Computed values

(10-12) La1 Mg1 Si1 surface (space group P6_3/mmc)
functional: r2SCAN
surface energy: 0.9 J/m²

(001) O6 Re1 Ta1 surface (space group P2_1)
functional: r²SCAN+rVV10
surface energy: 0.5 J/m²

(111) Al1 Li1 Si1 surface (space group F-43m)
functional: r²SCAN+rVV10
remark: may be polar
surface energy: 1.1 J/m²

(210) La1 Rh1 surface (space group Pm-3m)
functional: PBE
surface energy: 0.9 J/m²

(010) Cs1 Ir1 surface (space group Cmcm)
functional: PBE
surface energy: 0.1 J/m²

(100) cubic ZrN surface
functional: r²SCAN+rVV10
surface energy: 1.9 J/m²

(110) B2 C1 Ni2 Th1 surface (space group I4/mmm), ISPIN = 1
functional: r2SCAN
surface energy: 1.8 J/m²

(110) Ac1 B2 Rh2 surface (space group Fddd)
functional: r2SCAN
surface energy: 1.3 J/m²